DFT (PBEsol) gives a (100) slab of ordered GaAs0.5Sb0.5 in P21 (11.4 Å thin film) an electron work function of 4.52 eV.
hybrid DFT (HSE06) gives a (11-20) slab of Ca2NH in R-3m (10.6 Å thin film) a valence band maximum below the vacuum level of 3.30 eV.
HISS predicts that Si substituting for Ge in BaNi2Ge in P63/mmc (1 in 8) has a mean density of states in a window of roughly ±0.4 eV centred on EF of 0.483 states/eV per atom.
hybrid DFT (HSE06) gives ordered Sr2AsCl0.5Br0.5 in P2/m an atomic volume of 32.5 Å³/atom.
DFT (r2SCAN) gives the (111) surface of Rb2ReCl6 in Fm-3m (5.7 Å film) (remark: not the ground state) a surface formation energy of 0.09 J/m2.
hybrid DFT (HSE06) gives Zr5NiSb3 in P63/mcm a mean density of states in a window of roughly ±0.4 eV centred on EF of 0.509 states/eV per atom.
DFT (r2SCAN) gives PbSnSe2 in P4/nmm a formation energy of -0.54 eV per atom.
DFT (PBEsol) predicts that a (100) slab of CaMgCu in P4/nmm (8.5 Å thin film) has a surface formation energy of 0.79 J/m2.
optB86b-vdW gives the (10-10) surface of Ca2SnTe3 in P-3m1 (11.6 Å film) an EA of 3.15 eV.
DFT (r2SCAN) gives Ta5Pd2 in I4/mmm an a-axis length of 3.283 Å and a cell length c of 22.18 Å.
hybrid DFT (HSE06) gives a (11-20) slab of YMnC2 in P63/mmc (6.7 Å thin film) (remark: doubtful) an electron work function of 2.49 eV.
r2SCAN+SOC predicts that V2Se3 in P21/m has a mean density of states in a window of roughly ±0.4 eV centred on EF of 0.674 states/eV per atom.
DFT (PBEsol) predicts that a (11-20) slab of TiNbCAs in P-3m1 (4.9 Å thin film) has a surface formation energy of 2.48 J/m2.
r2SCAN+D3(BJ) predicts that a substitutional P impurity at the Se site (site 1 of 2) in TiPt2S2Se4 in P-3m1 (1 of 16 replaced) has a substitution energy E_sub of 0.81 eV.
PET-OMat-S (machine-learned potential) gives CaY5Ag3 in Amm2 a formation energy of -0.16 eV per atom.
rVV10 gives a substitutional Ca impurity at the W site in 2H-WTe2 in P63/mmc (1 of 8 replaced) a substitution energy E_sub of -0.35 eV.